DFT results

Compound  Case  Functional  Remark  Reaction energy including product desorption [eV]  Surface reaction energy excluding product desorption [eV]  Energy cost of desorbing the gaseous product from the surface [eV]
2×1-reconstructed Si(001), otherwise H-terminated  reaction Si2H5* + H* → SiH2* + SiH4(g) (elimination from an adsorbed fragment; the group's SiH3 leaves with the other site's H, and its Si atom bonds to that site) at the two atoms of one dimer (Ge-Si2H5 and Ge-H), surface supercell of 2.36 nm²  RPBE//r²SCAN+rVV10  not checked against measurements  0.89  1.09  -0.20